- Tm₆Ni₂Ga (space group Immm): DFT (r2SCAN) width of hyperbolic range 0.00 eV, mean interband ε2 from 800 to 2500 nm 39
- La₂Pt₈As (space group Amm2): DFT (r2SCAN) electrons per atom (filled shells, La 5d) 2.0, band centre from the Fermi level (filled shells, La 5d) -3.38 eV, electrons per atom (filled shells, La 4f) 0.2, band centre from the Fermi level (filled shells, La 4f) -2.33 eV, electrons per atom (filled shells, Pt 5d) 8.9, band centre from the Fermi level (filled shells, Pt 5d) -3.44 eV